DFT results

At the r2SCAN level, eitelite MgNa$_2$C$_2$O$_6$ shows a formation energy of -2.1 eV per atom. According to HSE06, ordered In$_{0.25}$Ga$_{0.5}$Al$_{0.25}$P in P$\bar{4}$2m, no. 111 ((001) plane strained biaxially by -0.5%) has a theoretical band gap of 2.3 eV.